Simulation summary

1. clean W(110) vs. a-Si$_3$N$_4$ bearing 4.3 NH$_2$/nm² and 4.3 NH/nm², initial uptake of SiH2I2 after the inhibitor aniline (100 Pa; a layer with a one-molecule gap in each cell wherever it stays), under 10 Pa of precursor: transition-state theory on rev-vdW-DF2//r²SCAN+rVV10 (no better than guessing on published processes) (remark: this method missed its lab check on sticking probabilities; first steps on ideal surfaces, not a film's selectivity; one patch of a glass that a learned potential made; the slab has a lower form; this approach missed its lab check on selectivity; uptake on W(110) may be too high) orders of magnitude by which uptake on W(110) is faster than on Si$_3$N$_4$ at 250 °C 2.2, orders of magnitude by which uptake on W(110) is faster than on Si$_3$N$_4$ at 400 °C 3.1, orders of magnitude by which uptake on W(110) is faster than on Si$_3$N$_4$ at 550 °C 3.5